{"formula": "La4Sb3O4", "sg": "C2", "case": "neutral La vacancy defect (site 2 of 3), 33-atom cell, chemical potentials of the pure elements", "xc": "r2SCAN", "remark": "doubtful: it includes the strain energy of another functional's geometry", "formation energy [eV]": 6.8}
{"formula": "MgCu2In", "sg": "P6_3/mmc", "case": "neutral Cu vacancy defect, 32-atom cell, chemical potentials of the pure elements", "xc": "HSE06", "remark": "doubtful: it includes the strain energy of another functional's geometry", "formation energy [eV]": 0.7}
{"formula": "Ga6Al2N5P3", "sg": "Cm", "case": "neutral Cu at an interstitial site, 32-atom cell, chemical potentials of the pure elements", "xc": "PET-OMat-S (machine-learned potential)", "formation energy [eV]": 2.0}
{"formula": "ScHfN2", "sg": "P6_3/mmc", "case": "neutral N vacancy defect, 32-atom cell, chemical potentials of the pure elements", "xc": "PBEsol", "formation energy [eV]": 3.8}
{"formula": "CsRhSe2", "sg": "R3m", "case": "neutral Cu at an interstitial site, 28-atom cell, chemical potentials of the pure elements", "xc": "HSE06", "remark": "doubtful: it includes the strain energy of another functional's geometry", "formation energy [eV]": 1.9}
{"formula": "TiCu2Ge", "sg": "P4/mmm", "case": "neutral C at an interstitial site, 32-atom cell, chemical potentials of the pure elements", "xc": "SevenNet-l3i5 (machine-learned potential)", "formation energy [eV]": 0.6}
{"formula": "CaAsP2", "sg": "P-1", "case": "neutral P vacancy defect (3-fold site), 32-atom cell, chemical potentials of the pure elements", "xc": "PBEsol", "formation energy [eV]": 1.7}
{"formula": "Ag5InF8", "sg": "I-4", "case": "neutral Ag vacancy (4-fold site), 28-atom cell, from the pure elements", "xc": "r2SCAN", "remark": "doubtful", "formation energy [eV]": 1.1}
{"formula": "Zr4C3P", "sg": "P6_3/mmc", "case": "neutral H at an interstitial site, 48-atom cell, chemical potentials of the pure elements", "xc": "HSE06", "remark": "doubtful: it includes the strain energy of another functional's geometry", "formation energy [eV]": 0.8}
{"formula": "Ti6CuAl", "sg": "P-6m2", "case": "neutral Ti self-interstitial, 24-atom cell, chemical potentials of the pure elements", "xc": "r2SCAN-L", "remark": "doubtful: it includes the strain energy of another functional's geometry", "formation energy [eV]": 2.3}
{"formula": "In2S2Se", "case": "neutral Se vacancy in a sheet, 35-atom cell, from the pure elements", "xc": "LDA", "formation energy [eV]": 1.4}
{"formula": "Ru4Rh5", "sg": "I4/mmm", "case": "neutral Rh vacancy defect (next to 6 Rh and 6 Ru), 27-site supercell, μ_Rh at the Rh-rich limit", "xc": "PBEsol", "formation energy [eV]": 2.8}
{"formula": "Sc3ZrGa12", "sg": "P4/mmm", "case": "neutral Ga vacancy defect (site 3 of 5), 32-atom cell, chemical potentials of the pure elements", "xc": "LDA", "remark": "doubtful: it includes the strain energy of another functional's geometry", "formation energy [eV]": 1.0}
{"formula": "AlNbCN", "sg": "P3m1", "case": "neutral Nb self-interstitial, 36-atom cell, chemical potentials of the pure elements", "xc": "r2SCAN+SOC", "remark": "doubtful: it includes the strain energy of another functional's geometry", "formation energy [eV]": 2.4}
{"formula": "LaIr2CoAl4", "sg": "R-3m", "case": "neutral Al vacancy defect (13-fold site), 32-atom cell, chemical potentials of the pure elements", "xc": "r2SCAN", "formation energy [eV]": 3.7}
{"formula": "Fe7Pt3Ni2", "sg": "P2/m", "case": "neutral Fe vacancy defect (site 2 of 5), 24-atom cell, chemical potentials of the pure elements", "xc": "N12", "remark": "doubtful: it includes the strain energy of another functional's geometry", "formation energy [eV]": 1.8}
{"formula": "Sr2Pd3AgBi4", "sg": "P-4m2", "case": "neutral Pd-on-Bi antisite (site 3 of 3), 30-atom cell, from the pure elements", "xc": "PBEsol", "formation energy [eV]": 1.5}
{"formula": "KAg2VO4", "sg": "I-42m", "case": "neutral vanadium vacancy defect, 32-atom cell, chemical potentials of the pure elements", "xc": "AM05", "remark": "doubtful: it includes the strain energy of another functional's geometry", "formation energy [eV]": 12.9}
{"formula": "ordered In0.6Ga0.4P0.8Sb0.2", "sg": "P1", "case": "neutral antisite Ga on the In sublattice (site 1 of 3), 40-atom cell, chemical potentials of the pure elements", "xc": "PET-MAD-S 1.6 (machine-learned potential)", "formation energy [eV]": -0.1}
{"formula": "SrLa3Al8", "sg": "Cm", "case": "neutral La vacancy defect (next to 12 Al, 1 La and 3 Sr), 36-atom cell, chemical potentials of the pure elements", "xc": "PBEsol", "formation energy [eV]": 2.2}
{"formula": "CsYbCoS3", "sg": "Cmcm", "case": "neutral S vacancy defect (next to 2 Co), 36-atom cell, chemical potentials of the pure elements", "xc": "SevenNet-l3i5 (machine-learned potential)", "formation energy [eV]": 1.2}
{"formula": "Sn2Si6C7Ge", "sg": "Cm", "case": "neutral C vacancy defect (site 4 of 7), 32-atom cell, chemical potentials of the pure elements", "xc": "PET-OMAD-S (machine-learned potential)", "formation energy [eV]": 1.5}
{"formula": "ordered Hf0.5Ti0.5SiO4", "sg": "C222", "case": "neutral Hf vacancy defect, 48-atom cell, chemical potentials of the pure elements", "xc": "r2SCAN+D3(BJ)-ATM", "formation energy [eV]": 15.7}
{"formula": "Rb2Mo3As3", "sg": "P-6m2", "case": "neutral Rb vacancy (site 1 of 2), 32-atom cell, from the pure elements", "xc": "r2SCAN+rVV10", "remark": "doubtful: it includes the strain energy of another functional's geometry", "formation energy [eV]": 2.1}
{"formula": "Ti2HgBr4", "sg": "C2/m", "case": "neutral Ti vacancy defect, 28-atom cell, chemical potentials of the pure elements", "xc": "r2SCAN", "remark": "doubtful: it includes the strain energy of another functional's geometry", "formation energy [eV]": 1.4}
{"formula": "CsH6AsC2Se2", "sg": "C2/c", "case": "neutral Cs vacancy defect, 48-atom cell, chemical potentials of the pure elements", "xc": "PET-OMat-S (machine-learned potential)", "formation energy [eV]": 2.9}
{"formula": "Zr6RhAs2", "sg": "P31m", "case": "neutral N interstitial, 27-atom cell, from the pure elements", "xc": "r2SCAN+D3(BJ)-ATM", "formation energy [eV]": -1.7}
{"formula": "BaCoO2", "sg": "P3_121", "case": "neutral H at an interstitial site, 36-atom cell, chemical potentials of the pure elements", "xc": "r2SCAN+rVV10", "remark": "doubtful: it includes the strain energy of another functional's geometry", "formation energy [eV]": -0.1}
{"formula": "MoPt3Ni3", "sg": "P6_3/m", "case": "neutral Mo vacancy defect, 28-atom cell, chemical potentials of the pure elements", "xc": "optPBE-vdW", "remark": "doubtful: it includes the strain energy of another functional's geometry", "formation energy [eV]": 1.8}
{"formula": "Sc5Se8", "sg": "C2/m", "case": "neutral antisite Se on the Sc sublattice (site 2 of 3), 26-site supercell, μ_Se at the Se-rich limit", "xc": "r2SCAN", "formation energy [eV]": 0.5}
{"formula": "TiAgAl2", "sg": "I-4m2", "case": "neutral Ag-on-Al antisite (site 1 of 2), 36-atom cell, from the pure elements", "xc": "MACE-MPA-0 (machine-learned potential)", "formation energy [eV]": 1.1}
{"formula": "PtPd4Cu4", "sg": "I4/mmm", "case": "neutral Pt-on-Cu antisite, 27-atom cell, from the pure elements", "xc": "r2SCAN+SOC", "remark": "doubtful: it includes the strain energy of another functional's geometry", "formation energy [eV]": 0.1}